First-principles data

Formula	Space group	System	Method	Remark	Result
beta-Ga2O3	C2/m	In on Ga's site next to Zn on Ga's site, charge 0, spin 1/2, on the Ga site with 4 O at a mean 1.84 Å and the Ga site with 6 O at a mean 2.00 Å, about Cs symmetry, nucleus: O with 1 Zn at 2.02 Å and 2 Ga at 2.05 Å, with the most spin	r²SCAN on HSE06 geometries	-	quadrupole coupling eQVzz/h of ¹⁷O -10.9 MHz; net spin on the atom (in its Voronoi cell) 0.731 electrons
CH2CNCCH* dissociation into CHCN* and CH2C* on the Co/Si-terminated CoSi2(110) surface	-	-	RPBE//rev-vdW-DF2	the barrier may be far too high, as the path may not begin at the reactant's lowest pose	activation barrier from the adsorbed reactant 1.25 eV; energy of the transition state relative to the gas-phase reactant -1.35 eV
orthorhombic MoO3	-	Au substitutional on Mo	HSE06 hybrid DFT	spin-orbit coupling matters here, and is left out; less sure for a partly filled d or f shell; the host's gap is unsure	transition level above valence band (+1/0) 1.06 eV; transition level below conduction band (+1/0) 2.46 eV; transition level above valence band (0/-3) 2.55 eV; transition level below conduction band (0/-3) 0.97 eV
amorphous In-Ga-Zn oxide (In:Ga:Zn = 1:4:1)	-	In atom (bonded to 5 O; to 4 O without the defect; 2.05 Å from the defect) at an O vacancy holding one H (charge +1; as H on metal; the missing O was bonded to 1 In and 2 Ga; nearest metals Ga at 2.0 Å, In at 2.1 Å, Ga at 2.2 Å, Ga at 3.1 Å and In at 3.6 Å)	r2SCAN meta-GGA	such values missed their lab check, which had only other elements; a learned potential made the glass	quadrupole coupling C_Q of ¹¹⁵In 101 MHz; field-gradient asymmetry η 0.67
monoclinic HfO2	P21/c, monoclinic	defect pair of a F substitutional on O and an Y substitutional on Hf, charge +1, spin 1/2, on the O site with 3 Hf at a mean 2.08 Å, about C1 symmetry, nucleus: Hf with 7 O at 2.04 to 2.25 Å, 3.49 Å from the atom with the most spin	PBEsol on HSE06 geometries	-	net spin on the atom (in its Voronoi cell) -0.004 electrons
4H-SiC	P63mc	As on Si's site next to Ge on Si's site, 4H polytype, charge +1, on the Si site with 4 C at 1.88 to 1.89 Å and the Si site with 4 C at 1.89 to 1.90 Å, atom: Ge with 4 C at 1.95 to 1.98 Å, part of the defect	PBEsol ΔSCF on r²SCAN geometries	such values missed their lab check	core-level Ge 2p binding-energy shift (relative to Ge on Si's site at charge 0) 0.43 eV
Hf	P63/mmc	Pt migration by the vacancy mechanism, on Hf's site, paired with a vacancy of Hf	r2SCAN meta-GGA	-	magnetic moment of Pt (in the lowest state) 0 μB; relaxation volume (in the lowest state) -16.0 Å³; shortest Pt-Hf distance (in the lowest state) 2.74 Å
O diffusion along the Σ7 (0001) twist grain boundary in hcp Ru	-	-	r2SCAN meta-GGA	this method missed its lab check	segregation energy from its most stable site in bulk Ru (negative if bound) -1.23 eV
the aqueous cleavage of the Si-Si bond of SiH2-Si on an edge of a ten-atom cage cut from silicon and capped with H, as on a (100) face (a cluster model of silicon) by HF with H3O⁺	-	3 further explicit waters, etchant at 1 mol/L, its parts already together, direct path with no adduct	ωB97M-V/SMD//B3LYP-D4	this method missed its lab check	electronic energy of the reactant complex relative to the separated reactants -24.3 kJ/mol; electronic energy of the transition state relative to the separated reactants (Si-F forms, Si-Si breaks and 4 H transfers) 70.1 kJ/mol; electronic energy of the product complex relative to the separated reactants -86.7 kJ/mol
HfZrO4	Pc	C on O's site next to La on Zr's site, polar orthorhombic phase, Hf and Zr in alternate (001) planes, charge 0, spin 1/2, on the O site with 1 Hf and 2 Zr at a mean 2.11 Å, about C1 symmetry, nucleus: Hf with 6 O at 1.99 to 2.28 Å and 1 C at 2.16 Å, 2.16 Å from the atom with the most spin	HSE06 hybrid DFT	the isotropic part lacks core polarization	principal ¹⁷⁷Hf hyperfine value (smallest in size) -11.6 MHz; principal ¹⁷⁷Hf hyperfine value (middle in size) -12.9 MHz; principal ¹⁷⁷Hf hyperfine value (largest in size) -13.7 MHz
CoAl	Pm-3m, cubic	[100] tensile test at a constant confining pressure of 4 GPa, other stresses relaxed, stress and strain measured from the hydrostatically compressed state	GGA-PBEsol	past the first instability in r2SCAN	true tensile stress (at 42.5% tensile strain) 40.8 GPa; true tensile stress (at 45% tensile strain) 43.1 GPa; true tensile stress (at 47.5% tensile strain) 45.0 GPa; true tensile stress (at 50% tensile strain) 46.7 GPa; true tensile stress (at 52.5% tensile strain) 48.0 GPa; true tensile stress (at 55% tensile strain) 49.1 GPa
amorphous In-Zn oxide (In:Zn = 1:2)	-	O atom (bonded to 2 In and 1 Zn; 2.87 Å from the defect) at interstitial H (charge -1; as H on metal; nearest metals Zn at 1.6 Å, In at 1.8 Å, Zn at 2.3 Å, Zn at 3.3 Å and In at 3.4 Å)	HSE06 on r²SCAN geometries	such values missed their lab check; a learned potential made the glass; usually not the lowest form at this charge	quadrupole coupling C_Q of ¹⁷O 5.26 MHz
amorphous multicomponent oxide with In, Ga and Zn cations in a mole ratio of 2:1:2	-	O atom (bonded to 3 In; 3.94 Å from the defect) at interstitial H (charge +1; as a hydroxyl; nearest metals Zn at 2.5 Å, In at 2.7 Å, Zn at 2.7 Å, In at 2.8 Å and In at 3.5 Å)	HSE06 on r²SCAN geometries	such values missed their lab check; a learned potential made the glass; includes a lasting rearrangement of the glass; the sign means little, as η is near 1	quadrupole coupling C_Q of ¹⁷O -3.02 MHz
protolysis reaction TaBr5(g) + CH3CH(CH3)OH(g) → Ta(CH3CH(CH3)O)Br4(g) + HBr(g)	-	-	ωB97M-V//ωB97X-D3(BJ)	this method missed its lab check on transition metals' reaction enthalpies	reaction enthalpy at 298 K -54.4 kJ/mol; Gibbs energy of reaction at 100 °C and 1 bar -48.8 kJ/mol; Gibbs energy of reaction at 200 °C and 1 bar -46.6 kJ/mol; Gibbs energy of reaction at 300 °C and 1 bar -44.4 kJ/mol; Gibbs energy of reaction at 400 °C and 1 bar -42.1 kJ/mol
MgZn7Se8	F-43m	interstitial P, an ordered alloy	r²SCAN with HSE06 band edges	a lower state may be missing; the host's gap may be too narrow	transition level above valence band (+1/0) 1.26 eV; transition level below conduction band (+1/0) 1.24 eV; transition level above valence band (0/-1) 1.68 eV; transition level below conduction band (0/-1) 0.81 eV
gaseous MoF5(NiPr2)	-	name: (diisopropylamido)pentafluoromolybdenum	B2GP-PLYP-D3(BJ)//ωB97X-D3(BJ)	not checked against measurements	vertical ionization energy 10.07 eV; vertical electron affinity 2.69 eV; adiabatic electron affinity 3.14 eV